Computed values

According to r²SCAN+rVV10, the cubic HfO2(111)/matlockite-type BaHCl(001) interface has a separation work of 0.54 J m⁻², a d_min (film–substrate) of 2.66 Å and an interfacial dipole of 0.11 eV.
At the r²SCAN+rVV10 level, Pm-3m SmRh(111) on Pm-3m Pd3Sn(111) shows a separation work of 2.79 J m⁻², a d_min (film–substrate) of 2.67 Å and a Φ(SmRh) − Φ(Pd3Sn) of -0.95 eV.
At the r²SCAN+rVV10 level, I4/mcm V5Si3(101) on Pm-3m Cu3Au(111) shows a separation work of 3.29 J m⁻², a d_min (film–substrate) of 2.37 Å and a Φ(V5Si3) − Φ(Cu3Au) of -0.66 eV.
According to r²SCAN+rVV10, the tetragonal WSi2(001)/bcc Cr(100) interface has a separation work of 3.85 J m⁻², a d_min (film–substrate) of 2.32 Å and a Φ(WSi2) − Φ(Cr) of 0.78 eV.